Simulation summary

At the hybrid DFT (HSE06) level, a neutral V_{S} center (site 2 of 4) in Cd5ZnS4Te2 (P3m1) (simulation box of 36 atoms) shows a computed widest gap near the Fermi level of 0.688 eV and a computed gap between filled and empty levels of 0.688 eV.
According to DFT-PBEsol, the (110) facet of rubidium silver carbide RbAgC2 (P4/mmm) (18.9 Å thick film) has an ionization energy of 5.0 eV.
According to r2SCAN+rVV10, CoSeBr (C2/m) has a mean spacing of the layers of 5.870 Å.
According to hybrid DFT (HSE06), a Cl_{S} center in scandium bismuth sulfide Sc2BiS (R-3m) (on 1 of 7 sublattice sites) has a density of states within about 0.4 eV of the Fermi level of 0.358 states/eV per atom.
At the DFT-PBEsol level, HgP2 (Cm) (remark: doubtful: it relaxed to a cell whose proportions differ from the given one's by over 8%) shows an energy of formation of 0.0 eV/atom.
According to DFT-PBEsol, Na substituting for Nb (8-fold site) in Nb5Si3 (P63/mcm) (1 in 20) has a density of states within about 0.4 eV of the Fermi level of 0.699 states/eV per atom.
At the SevenNet-0+D3(BJ) (machine-learned potential) level, a sheet of SnHgSe2 (R3m) (1 layer) shows a cleavage energy of 0.4 J/m2.
At the DFT (r2SCAN) level, intermetallic LaSnBi2 (C2/m) shows a volume of 30 Å³/atom.